Calculated properties

compound, case, functional, remark, activation energy E_a [eV], reverse barrier height with respect to the products in their adsorbed state [eV], "maximum uphill energy along the full pathway through desorption, from any state to any later one [eV]"
bare Pt(111) surface, "reaction F* + SiMe3* → SiMe3F (ligand's removal by a reducing agent's fragment; following SiMe3F → SiMe3* + F*; the grafted Si is bonded to one Pt of the surface), periodic surface cell, 1.07 nm²", RPBE//r²SCAN+rVV10, not checked against measurements; its electronic state is in doubt, 0.47, 1.83, 0.47